Calculated properties

amorphous-phase In$_{2}$O$_{3}$, O atom (bonded to 4 In; 3.98 Å from the defect) at interstitial H (charge +1; as a hydroxyl; nearest metals In at 2.5 Å, In at 2.6 Å, In at 2.6 Å, In at 3.0 Å and In at 3.4 Å) by DFT (r2SCAN) (remark: not checked against measurements; a learned potential made the glass; without the cell's charged background, about 0.2 eV higher per unit of positive charge; with the core hole its sign may differ) => initial-state O 1s binding-energy shift (relative to its element's mean in the defect-free film) 0.39 eV, initial-state O 1s binding-energy shift (relative to the same atom without the defect) 0.16 eV
gaseous TeH(OtBu), name: (tert-butoxo)hydridotellurium by G0W0@ωB97X-D3(BJ)//ωB97X-D3(BJ) (remark: not checked against measurements) => binding energy of occupied level 2 (counted from the highest, with levels of like energy grouped) 10.1 eV, binding energy of occupied level 3 (counted from the highest, with levels of like energy grouped) 11.0 eV, binding energy of occupied level 4 (counted from the highest, with levels of like energy grouped) 12.1 eV, binding energy of occupied level 5 (counted from the highest, with levels of like energy grouped) 12.7 eV, binding energy of occupied level 6 (counted from the highest, with levels of like energy grouped) 13.3 eV, binding energy of occupied level 7 (counted from the highest, with levels of like energy grouped) 13.4 eV
BN (F-43m), Fe on B's site, net spin 5 μB at charge 0 and 4 μB at charge -1 by DD-r2SCAN => mass-weighted displacement ΔQ between the charge states (0/-1) 0.37 amu^½ Å, largest displacement of an atom between the charge states (0/-1) 0.03 Å
free-standing (010) slab of polar orthorhombic (Pca21) HfO$_{2}$ with 6 cation layers, polar axis c, 2×1 cell, bare, doped with 1 La for Hf and 1 interstitial H per 53 Å² cell, dopants in the second cation layer at the face with the higher vacuum level before doping by one-shot HSE06 on r2SCAN+rVV10 orbitals and geometries (remark: not checked against measurements) => solution energy (taking up hexagonal La2O3 and H2O and giving off monoclinic HfO2) -0.837 eV per La
amorphous In-Ga-Zn-O (In:Ga:Zn = 5:1:3), Zn atom (bonded to 5 O; 2.49 Å from the defect) at interstitial H (charge +1; as a hydroxyl; nearest metals Zn at 2.4 Å, Zn at 2.5 Å, Zn at 2.5 Å, In at 2.6 Å and In at 2.7 Å) by DFT (r2SCAN) (remark: not checked against measurements; a learned potential made the glass; the structure isn't a minimum in HSE06; includes a lasting rearrangement of the glass; without the cell's charged background, about 0.2 eV higher per unit of positive charge; with the core hole its sign may differ) => initial-state Zn 1s binding-energy shift (relative to its element's mean in the defect-free film) 0.12 eV, initial-state Zn 1s binding-energy shift (relative to the same atom without the defect) 0.14 eV
NH$_{2}$ adsorbed on AlN(10-10) whose surface Al and N atoms each bind a single F and a single H, respectively, intact molecule, surface coverage 1.08 nm^-2 by ωB97M-V//r2SCAN+rVV10 (remark: not checked against measurements) => adsorption energy (negative if bound) -0.58 eV
amorphous In-Ga-Zn-O (In:Ga:Zn = 2:1:3), In atom (neighbours O at 2.07, 2.20, 2.25 and 2.36 Å; H at 1.76 Å; nearest metal In at 3.29 Å; 1.76 Å from the defect) at an O vacancy holding two H (charge 0; as two H on metals; the missing O was bonded to 3 In and 1 Zn; nearest metals In at 2.0 Å, Zn at 2.3 Å, In at 2.5 Å, In at 2.5 Å and Zn at 2.6 Å) by DFT (r2SCAN) (remark: such values missed their lab check, which had only other elements; a learned potential made the glass) => quadrupole coupling C_Q of ¹¹⁵In -459 MHz, field-gradient asymmetry η 0.07
amorphous In-Ga-Zn-O (In:Ga:Zn = 3:1:2), Ga atom (bonded to 4 O; to 5 O without the defect; 2.37 Å from the defect) at an O vacancy (charge +2; the missing O was bonded to 1 In, 2 Ga and 1 Zn; nearest metals Zn at 2.2 Å, Ga at 2.3 Å, Ga at 2.4 Å, In at 2.5 Å and Zn at 3.4 Å) by DFT (r2SCAN) (remark: not checked against measurements; a learned potential made the glass; without the cell's charged background, about 0.2 eV higher per unit of positive charge; with the core hole its sign may differ) => initial-state Ga 1s binding-energy shift (relative to its element's mean in the defect-free film) 0.05 eV, initial-state Ga 1s binding-energy shift (relative to the same atom without the defect) 0.08 eV
the reaction CH3CH2OH* → CH2CH2OH* + H* on Rh(111) precovered with 2.5 Me-amd per nm², 1.57 nm² cell, Me-amd: N,N'-dimethylacetamidinate by optB88-vdW//rev-vdW-DF2 (remark: the same calculation in rev-vdW-DF2 missed its lab check on clean surfaces' barriers; any barrier to entering the layer is left out) => energy of the transition state relative to the gas-phase reactant 0.01 eV
RhAl intermetallic (Pm-3m, #221), randomly distributed substitutional Si on Al sites, concentration 12% on the aluminum sublattice, 6.1 per 100 sites overall, frozen ions, orientationally averaged by PBEsol + Kubo-Greenwood (remark: the extrapolation to zero broadening is over 20% unsure) => residual resistivity 9.4 μΩ cm, residual resistivity per defect concentration 1.5 μΩ cm per % of sites
clean Si(001)-(2×1) under −3.0% biaxial strain, reaction Ga (second layer) + Si (top layer) → Ga (top layer) + Si (second layer) (direct exchange between the top two layers; the two bonded atoms swap places directly, with no adatom or vacancy to help), in-plane supercell area 2.22 nm² by rev-vdW-DF2//r2SCAN+rVV10 (remark: not checked against measurements; the reference surface relaxed to a lower form) => reaction energy (to the product, at the best site found) -0.56 eV
monoclinic ZrO$_{2}$ (P2$_{1}$/c, #14), Rh replacing Zr (Rh$_{Zr}$), charge +1, spin 1, about C1 symmetry, nucleus: O with 1 Rh at 2.03 Å and 3 Zr at 2.19 to 2.32 Å, 2.03 Å from the atom with the most spin by r2SCAN on HSE06 geometries (remark: in a test radical the isotropic part was over 25% off the all-electron value) => isotropic ¹⁷O hyperfine coupling a -2.32 MHz, axial ¹⁷O hyperfine coupling b (A∥ = a + 2b) 2.81 MHz
antipolar orthorhombic (Pbca) Hf$_{0.75}$Zr$_{0.25}$O$_{2}$ doped with 6.25 cat.% Ca, charge-compensated by oxygen vacancies on 3.12% of the O sites, zero pressure, one Hf$_{23}$Zr$_{7}$Ca$_{2}$O$_{62}$ SQS by DFT (LDA) (remark: not checked against measurements) => energy relative to the polar Pca21 phase -20.9 meV per formula unit
SiO$_{2}$ on Si$_{0.75}$Ge$_{0.25}$(001) pseudomorphic to Si, Si atom (bonded to 3 Si at 2.35 to 2.55 Å and 1 Ge at 2.47 Å; 2.1 Å from the defect's centre; 7.8 Å into the Si0.75Ge0.25 from the interface) at a Si vacancy (charge -2; 8.9 Å into the Si0.75Ge0.25 from the interface) in a stack by r2SCAN ΔSCF on HSE06 geometries (remark: atoms' shifts narrowly missed their lab check; one small model of the interface; the alloy is an ordered stand-in; the frozen core made Si's shifts 12% too large in test molecules) => core-level Si 2p binding-energy shift (relative to the mean line inside the Si0.75Ge0.25 without the defect) -0.87 eV
Co (P6$_{3}$/mmc, #194), vacancy-trapped sulfur, ferromagnetic, S with 12 Co neighbors by RPBE (remark: not checked against measurements) => binding energy of interstitial S to the vacancy (positive if they attract, without zero-point energy) 3.46 eV, binding energy of interstitial S to the vacancy (positive if they attract, with zero-point energy) 3.52 eV
Ni in place of one Ta atom 0.9 Å below the N-terminated ε-TaN(10-11) surface by r2SCAN+rVV10 on rescaled rev-vdW-DF2 geometries (remark: the same calculation in rev-vdW-DF2 missed its lab check on pure metals; a host atom moved far off its site) => substitution energy (Ni taken from ferromagnetic solid Ni, Ta returned to solid Ta) 2.29 eV, segregation energy (from the like site 3.3 Å deep, negative if this site is favored) -1.11 eV
Si$_{0.75}$Ge$_{0.25}$(001) channel strained to Si with HfO$_{2}$/SiO$_{2}$ as gate dielectric, Si atom (bonded to 3 Si at 2.35 to 2.37 Å and 1 Ge at 2.39 Å; 3.9 Å from the defect's centre; 7.3 Å into the Si0.75Ge0.25 from the Si0.75Ge0.25/SiO2 interface at the channel's upper face) at a Si vacancy (charge 0; spin moment 2 μB; 7.3 Å into the Si0.75Ge0.25 from the Si0.75Ge0.25/SiO2 interface at the channel's upper face) in a stack by r2SCAN ΔSCF on HSE06 geometries (remark: atoms' shifts narrowly missed their lab check; one small model of the interface; the alloy is an ordered stand-in; the mean of any spin-split line; the frozen core made Si's shifts 12% too large in test molecules) => core-level Si 2p binding-energy shift (relative to the mean line inside the Si0.75Ge0.25 without the defect) -0.13 eV
polar orthorhombic (Pca21) HfO$_{2}$ with Ba on 3.12% of the cation sites and Nb on 6.25% of the cation sites, stress-free cell, one SQS of composition Hf$_{29}$Nb$_{2}$BaO$_{64}$, uniform +P to -P reversal, polar ↔ spacer layers by DFT (LDA) (remark: the same calculation in r2SCAN+rVV10 missed its lab check; another path to the same state is lower; real films switch at far lower fields) => intrinsic coercive field from the path's steepest slope (forward) 17.6 MV/cm, intrinsic coercive field from the path's steepest slope (backward) 14.9 MV/cm
the gas-phase ligand exchange Zr(CH3)2F2 + Al(CH3)3 → Zr(CH3)3F + Al(CH3)2F by ωB97M-V//ωB97X-D3(BJ) (remark: not checked against measurements) => reaction enthalpy at 298 K 34.2 kJ/mol, Gibbs energy of reaction at 100 °C and 1 bar 30.9 kJ/mol, Gibbs energy of reaction at 200 °C and 1 bar 29.9 kJ/mol, Gibbs energy of reaction at 300 °C and 1 bar 28.9 kJ/mol, Gibbs energy of reaction at 400 °C and 1 bar 27.8 kJ/mol
Al(C$_{2}$H$_{5}$)$_{3}$* + CuI* → Al(C$_{2}$H$_{5}$)$_{3}$I* + Cu* reaction on η2-phase CuAl(001) (Al/Cu-terminated, b < c < a) by harmonic transition-state theory on rev-vdW-DF2 (remark: this method missed its lab check on barriers; only an estimate, as no saddle converged) => log10 of the forward rate constant in s⁻¹ (200 °C, per site at unit coverages) 6.1, log10 of the forward rate constant in s⁻¹ (300 °C, per site at unit coverages) 7.3, log10 of the forward rate constant in s⁻¹ (400 °C, per site at unit coverages) 8.1, log10 of the backward rate constant in s⁻¹ (300 °C, per site at unit coverages) 13.0
H elimination from adsorbed CH$_{3}$CH$_{2}$CH$_{2}$ to adsorbed CH$_{3}$CH$_{2}$CH on Si-terminated ZrSi$_{2}$(021) (lattice axes c < a < b) by rev-vdW-DF2 (remark: not checked against measurements) => reaction energy (each species adsorbed separately) 0.32 eV
silicon-rich amorphous SiN:H containing 13 at.% hydrogen (modeled as Si$_{52}$N$_{56}$H$_{16}$), reaction Si-N + HCl → Si-Cl + H-N of one molecule with one Si-N bond, one typical bond, r = 1.71 Å, θ(Si–N–Si) = 105°/117° to it, nearest neighbors of attacked Si: 4 N, of leaving N: 3 Si by r2SCAN+rVV10 (remark: the glass is a bond-switching model) => zero-point correction to the energy of the molecule beside the bond before it reacts (relative to the free gas and the empty glass) 0.06 eV
the reaction CH3NH2* → CH3NH* + H* on Mo/Si-terminated tetragonal MoSi2(110) by optB88-vdW//rev-vdW-DF2 (remark: the same calculation in rev-vdW-DF2 missed its lab check) => activation barrier from the adsorbed reactant 1.47 eV, energy of the transition state relative to the gas-phase reactant 0.09 eV
[Sn(C$_{2}$H$_{7}$O$_{7}$P$_{2}$)(H$_{2}$O)$_{4}$]⁺ dissolved in water, roughly square pyramidal, singlet, ligand bound by 1 phosphoryl O, protonated at alcohol O and phosphoryl O ×3; ligand, in any protonation state: 1-hydroxyethane-1,1-diphosphonate by B3LYP-D4/C-PCM with no outer waters => bond length from Sn to the ligand's phosphoryl O 2.191 Å, shortest bond length from Sn to water 2.289 Å, longest bond length from Sn to water 2.872 Å